Compound; Symmetry; Method; Remark; Highest-frequency Γ mode without LO–TO splitting [1/cm]
trigonal Ni2PtCo3; P3m1, No. 156; EAM (force field); without LO-TO splitting; 306
orthorhombic Zn4CdSe3Te2; Imm2, No. 44; r2SCAN; without LO-TO splitting; 220